Calculations on K$_{3}$VBi$_{2}$O$_{9}$ in P4/mmm with DFT-PBEsol yield a volume of 14 A^3/atom.